DFT results

[rigid-ion Morse (force field)] K2NiF4-type Ca2SiO4 in I4/mmm, (100) surface, 5.3 Å film: surface energy = 1.46 J/m²
[DFT-LDA] MgCd7Te8 in Fmm2, substitutional As on the Te site (site 1 of 4), substituted fraction x = 1/24: calculated widest gap near the Fermi level = 0.645 eV, calculated gap between filled and empty levels = 0.000 eV
[DFT (PBEsol)] Ag2AlBO4 in I-4, (100) surface plane, film thickness 4.8 Å: electron affinity = 3.38 eV
[hybrid DFT (HSE06)] Ru5PdGa6 in Immm (remark: doubtful: it includes the strain energy of another functional's geometry): energy of formation = -0.56 eV per atom
[MS-PBEl] NbW3S3Se5 in Pm: density of states within about 0.4 eV of the Fermi level = 0.253 states/eV per atom
[DFT (r2SCAN)] CaCu2O3 in Pmmn, Cl substituting for O (4-fold site), 1 in 24: substitution energy = 2.05 eV
[DFT (r2SCAN)] HfZr2TiSi8 in Amm2: lattice constant a = 7.275 Å, lattice constant b = 3.637 Å, lattice constant c = 14.50 Å
[PET-OMat-S (machine-learned potential)] indium monotelluride, neutral In vacancy in a sheet, 36-atom simulation cell, In-rich chemical potentials: defect formation energy = 1.28 eV
[r²SCAN+SOC] ScTi7In2C4P2 in P3m1, intermediate defect pair (remark: doubtful: it includes the strain energy of another functional's geometry): interaction energy of the pair (negative for attraction) = 0.304 eV
[PET-OMAD-S (machine-learned potential)] Ta3TiVC5 in I4mm, (110) surface, 8.7 Å film: surface energy = 1.61 J/m²
[OFR2] YNi2Zn3 in P6/mmm, Lu substituting for Y, 1 in 6 (remark: doubtful: it includes the strain energy of another functional's geometry): substitution energy = 0.14 eV
[DFT (r2SCAN)] RhAuCuZn in F-43m, (110) surface plane, film thickness 6.4 Å: work function = 4.86 eV
[DFT (PBEsol)] CdHgS2 in Pmc21, (010) surface, 7.2 Å film: surface energy = 0.22 J/m²
[SOGGA11] Zr2Ti2Se5S3 in Cm (remark: doubtful: it includes the strain energy of another functional's geometry): energy of mixing from ZrTiSe4 and ZrTiS4 in the P2/m structure = -11.59 meV/atom
[hybrid DFT (HSE06)] CsCaAt3 in Cmcm, substitutional I on the At site (4-fold site), doped with 5.56% iodine: calculated widest gap near the Fermi level = 3.684 eV, calculated gap between filled and empty levels = 3.684 eV
[hybrid DFT (HSE06)] Ga6NP3As2 in Pm: calculated gap between filled and empty levels = 0.197 eV, calculated widest gap near the Fermi level = 0.210 eV